DFT results

According to DFT-HSE06, BaAgSi6 in P4/mmm (remark: doubtful) has a density of states within about 0.2 eV of the Fermi energy of 0.284 states/eV per atom.
At the DFT-HSE06 level, Ti2Bi in I4/mmm shows a density of states within about 0.2 eV of the Fermi energy of 0.692 states/eV per atom.